Crystal; System; Method; Remark; Average vF [10⁵ m/s]
awaruite (FeNi3); under biaxial strain of +3% in the (001) plane, other dimensions fixed; DFT-PBEsol; doubtful; 2.827